First-principles data

2×1-reconstructed Si(001), otherwise Br-terminated, reaction Si2H6(g) → SiH3* + SiH3* (dissociative adsorption) at the two atoms of one dimer (bare Si and bare Si), 2.36 nm² cell / r2SCAN+rVV10 (remark: not checked against measurements) / reactant adsorption energy (negative if bound): -0.60 eV / reaction energy from separated reactants to product: -2.53 eV
β-Si3N4(0001) with a mixed termination of 6.0 NH and 6.0 F per nm², etch step (*N)2(*NH)SiF + HCl(g) → (*N)2SiClF···*NH2 (HCl adding across the Si-N back bond (to *NH)), 1.50 nm² cell / rev-vdW-DF2//r2SCAN+rVV10 (remark: not checked against measurements) / E_ads of the reactant (negative if bound): -0.23 eV / product energy relative to the separated reactants: 0.76 eV
hydroxylated α-Al2O3(0001) with 15.3 bridging OH/nm², reaction O-AlMe(OiPr)* + H2O → O-Al(OH)(OiPr)* + CH4 (co-reactant's ligand exchange; following O-H* + AlMe2(OiPr) → O-AlMe(OiPr)* + CH4; the grafted Al is bonded to one O and one OH of the surface), 1.37 nm² cell / HSE06-D3(BJ)//r2SCAN+rVV10 (remark: not checked against measurements) / reactant adsorption energy (negative if bound): -0.78 eV / E(separated products) − E(separated reactants): -1.44 eV / reaction energy ΔE, separated reactants → adsorbed products (before desorption): -1.70 eV / ΔE_des of the gaseous product: 0.26 eV
amorphous SiO2 with 4.1 OH per nm², reaction O-H* + SiH(NMe2)3 → O-Si(NMe2)3* + H2 (first ligand exchange), 1.45 nm² cell / HSE06-D3(BJ)//r2SCAN+rVV10 (remark: not checked against measurements; one patch of a glass that a learned potential made) / E_ads before reaction (negative = bound): -1.34 eV / net energy change from isolated reactants to isolated products: -1.77 eV / net energy change from isolated reactants to isolated products at the most favorable site examined: -2.04 eV / ΔE (separated reactants → adsorbed products, before desorption): -1.62 eV